DFT results

We ran r²SCAN+rVV10 on Ca1 Cu1 Rh1 [#74] and found that its atomic volume is 16.7 Å^3/atom.